Calculated properties

When Co2VSiGe (Cmcm, no. 63) is calculated with MS-PBEl, the density of states within about 0.4 eV of the Fermi level is 0.678 states/eV per atom, the spin polarisation near the Fermi level is 20.88 % and the largest spin moment on one atom is 1.888 μB.